{"compound": "gaseous Pt(C2Me2)(CO)2⁻", "system": "doublet, anion of: (2-butyne)dicarbonylplatinum", "method": "ωB97X-D3(BJ)", "remark": "more diffuse functions might bind the anion more; the ion is at best metastable", "min. Pt-C distance (centre to ligand) [angstrom]": 1.917, "longest Pt(center)–C(ligand) distance [angstrom]": 2.081, "C-Pt-C bond angle [deg]": 108, "C-Pt-C2Me2 angle [degrees]": 126}